Calculated properties

Compound, Space group, Theory, Minimum coincidence cell area A_min on Fe(001) (misfit ≤ 2%) [Å²], in-plane strain for the best simple epitaxial match to the iron (001) substrate [%]
BaFe2O4, P6322, DFT (r2SCAN), 246, 23.3
Cr4O, #21, DFT (r2SCAN), 82, 6.9